{"formula": "gallium phosphide", "case": "iridium substituting for gallium (Ir(Ga))", "xc": "HSE06", "d_min(Ir–P), q = +2 [Å]": 2.26, "off-centre displacement of the Ir atom at charge +2 [Å]": 0.07, "d_min(Ir–P), q = 0 [Å]": 2.26, "off-centre displacement of the Ir atom at charge 0 [Å]": 0.21, "d_min(Ir–P), q = -1 [Å]": 2.26, "off-centre displacement of the Ir atom at charge -1 [Å]": 0.18}